First-principles data

| compound | space group | system | method | remark | bulk modulus B0 [GPa] |
|---|---|---|---|---|---|
| Zr₂SiGeO₈ | I4̄m2 | - | r²SCAN | - | 219 |
| Pb₃CdSe₄ | P4/mmm | - | GFN1-xTB (tight binding) | - | 79 |
| YScSe | P4/nmm | - | PET-MAD-S 1.6 (machine-learned potential) | - | 70 |
| NbAs₂ | C2/m | started as C2/m | r²SCAN | - | 135 |
| HfIrNi | Cmcm | - | SevenNet-0 (machine-learned potential) | - | 196 |
| ScMnSi | P4/nmm | - | SevenNet-l3i5 (machine-learned potential) | - | 109 |
| MgSn3O4 | I4mm | - | SevenNet-0+D3(BJ) (machine-learned potential) | - | 34 |
| TiVCu | Cmmm | on the lattice of HfTiCu | PET-OMat-S (machine-learned potential) | - | 53 |
| Pt3Ag5 | P4/mmm | - | EAM (force field) | - | 128 |
| TlPtF₃ | Pm3̄m | - | r²SCAN | - | 87 |
| Al3Ga2N5 | I-4m2 | - | r²SCAN | - | 206 |
| MnCoCl3I | P1 | - | PET-OMat-S (machine-learned potential) | not the ground state | 5 |
| CdAuF₅ | P1̄ | on the lattice of CaAuF5 | HSE | - | 15 |
| TaW₄Mo₄ | I4/mmm | - | SevenNet-0 (machine-learned potential) | - | 258 |
| V3NiN | Pm-3m | - | BEEF-vdW | - | 224 |
| Ir₂Tl₅ | C2/c | - | r²SCAN | - | 61 |
| La3AgO6 | P2/m | on the lattice of La3CuO6 | GGA-PBEsol | - | 146 |
| Ba₂CaS₃ | P3̄m1 | on the lattice of Ba2SrS3 | GGA-PBEsol | - | 40 |
| PtAu₄Cu₃ | Pmmm | - | EAM (force field) | - | 152 |
| RuNi₃Al₄ | P4/mmm | - | SevenNet-0 (machine-learned potential) | - | 179 |
| PbHgSe₂ | P3m1 | - | PET-MAD-S 1.6 (machine-learned potential) | - | 38 |
| Ba6Mo3O14 | P3 | - | SevenNet-l3i5 (machine-learned potential) | - | 39 |
| MgB2SiN4 | I-42m | - | GGA-PBEsol | - | 264 |
| Pb₄N₂HCl | R3̄m | - | PET-OMAD-S (machine-learned potential) | - | 49 |